## CF2 on AlN(10-10) with full OH coverage of the top Al atoms and full H coverage of the top N atoms (one per atom), 1.08 intact molecules per nm²
r²SCAN+rVV10 results
remark: the surface is metastable, as it has a lower form; at best metastable, as a reacted form is lower in r2SCAN+rVV10
d_min(C_ads-O_surf): 1.54 Å
minimum H-bond length, surface N-H···F (H···acceptor distance): 1.95 Å
largest change in C-F bond length on adsorption: 0.109 Å